{"formula": "RhCl(PF3)2* + Si* -> Rh(PF3)2* + SiCl* on Rh (211)", "xc": "RPBE//rev-vdW-DF2", "remark": "this method puts whole depositions too far uphill; a bond is so stretched that an adsorbate may be little more than its pieces", "reaction energy (each species adsorbed separately) [eV]": -0.55}
{"formula": "isolated neutral Kr–Re atom pair", "case": "CM-frame energies, classical scattering off the repulsive wall of the lowest electronic state found", "xc": "scalar-relativistic CCSD(T)", "remark": "not checked against measurements", "momentum-transfer cross section (at 100 eV) [Å²]": 5.08, "momentum-transfer cross section (at 300 eV) [Å²]": 3.24, "momentum-transfer cross section (at 1000 eV) [Å²]": 1.82}
{"formula": "amorphous HfO2 with 6.7 OH per nm²", "case": "reaction O-H* + Ru(tmm)(CO)3 → O-Ru(CO)3(tmm·H)* (Ru(tmm)(CO)3 = tricarbonyl(trimethylenemethane)ruthenium) at a full inhibitor layer of trimethoxy(propyl)silane (bound by Si(nPr)(OMe)3 + H* → SiC5H13O2* + CH4O; 2.5 per nm²), 1.19 nm² cell, gas at 10 Pa", "xc": "transition-state theory on HSE06-D3(BJ)//r2SCAN+rVV10", "remark": "not checked against measurements; from a constrained structure, not a true saddle; one patch of a glass that a learned potential made; the final products' energy is unknown; with estimated vibrations", "log10 of the net rate per site in s⁻¹, ignoring competing reactions (150 °C)": -44.9, "log10 of the net rate per site in s⁻¹, ignoring competing reactions (250 °C)": -36.6, "log10 of the net rate per site in s⁻¹, ignoring competing reactions (350 °C)": -31.0}
{"formula": "perovskite SrTiO3:La,Al (4 La_Sr + 4 Al_Ti per 8 f.u.)", "case": "one SQS supercell, zero stress, Cc symmetry, apc ≤ bpc ≤ cpc", "xc": "LDA", "remark": "not checked against measurements", "lattice constant a [Å]": 3.786, "lattice constant b [Å]": 3.812, "lattice constant c [Å]": 3.812, "volume per formula unit [Å³]": 55.01, "mean bond angle at the anions that join octahedra [degrees]": 168.4, "largest deviation of a cell angle from 90° [degrees]": 0.3}
{"formula": "the gas-phase reaction Al(dmap)3 + H2O → Al(OH)(dmap)2 + Hdmap", "case": "dmap: 1-dimethylamino-2-propoxo", "xc": "transition-state theory on ωB97M-V//PBE0-D3(BJ)", "remark": "not checked against measurements; the barrier from the reactants' complex may be much higher", "log10 of the rate per molecule in s⁻¹ under 100 Pa of the co-reactant (200 °C)": -1.6, "log10 of the rate per molecule in s⁻¹ under 100 Pa of the co-reactant (300 °C)": -1.0, "log10 of the rate per molecule in s⁻¹ under 100 Pa of the co-reactant (400 °C)": -0.6}
{"formula": "amorphous Si2N2O", "case": "reaction Si-O + H2 → Si-H + H-O of one molecule with one Si-O bond, at one 1.6 Å bond picked as typical, with the attacked Si bonded to 3 O and 1 N, and the leaving O to 2 Si at an angle of 145° to the bond, at the transition state", "xc": "r2SCAN+rVV10", "remark": "a learned potential made the glass; other bonds change too; the attacked bond doesn't fully break", "Bader charge of the attacked Si [e]": 3.16, "Bader charge of the leaving O [e]": -1.52, "Bader charge of the molecule's attacking H [e]": -0.58, "Bader charge of the transferred H [e]": 0.51}
{"formula": "copper (Cu)", "sg": "Fm-3m, no. 225", "case": "Si_Cu + C_i defect complex, 4.04 Å pair in a 108-site cell, 1 host atom common to both first shells, C–Cu coordination number 6", "xc": "r²SCAN", "change in the relaxation volume on pairing [Å³]": -0.2, "largest displacement of a host atom [Å]": 0.13, "Bader charge of Si [e]": 0.11, "shortest Si-Cu distance [Å]": 2.46, "displacement of Si off the lattice site [Å]": 0.04, "Bader charge of C [e]": -0.94}
{"formula": "4H-silicon carbide", "sg": "P6_3mc, no. 186", "case": "vacancy-oxygen pair (V_{Si}–O_{C}), on a hexagonal C lattice site and a quasi-cubic Si lattice site, total spin moment 2 μB in the 0 charge state and 1 μB in the -1 charge state", "xc": "HISS", "remark": "from an extrapolated curve; such barriers missed their lab check, and real ones can be far lower", "classical capture barrier from the configuration-coordinate curves (electron capture at charge 0) [eV]": 0.56}